Computed values

| compound | symmetry | method | bulk modulus B [GPa] |
|---|---|---|---|
| CoAu3Al6 | P3m1 | MACE-MPA-0 (machine-learned potential) | 121 |